Calculated properties

| Compound | Theory | Remark | Activation energy including any defect formation (along [1-30]) [eV] |
|---|---|---|---|
| Mg grain-boundary diffusion in fcc Rh along the Σ5 (310)[001] symmetric tilt boundary | RPBE | the same calculation in r2SCAN missed its lab check | 1.83 |